Task: estimate the r2SCAN, of the electrons alone, at long wavelengths result for BaScO$_2$F (space group P4/mmm).
Answer: refractive index 1.966 and birefringence 0.117

Task: estimate the r2SCAN, of the electrons alone, at long wavelengths result for wurtzite MgSe.
Answer: refractive index 2.057 and birefringence 0.024
Experimentally, MgSe (phase not stated) has a refractive index of 2.44 (at 589 nm).

Q: What does r2SCAN, of the electrons alone, at long wavelengths give for NaBa(CO$_3$)F (space group P$\bar{6}$m2)?
A: The refractive index is 1.584 and the birefringence is 0.089.

Task: estimate the r2SCAN, of the electrons alone, at long wavelengths result for Sc$_2$O$_3$ (space group R$\bar{3}$c).
Answer: refractive index 2.096 and birefringence 0.073
Experimentally, Sc2O3 (Ia-3) has a refractive index of 1.88 (at 550 nm).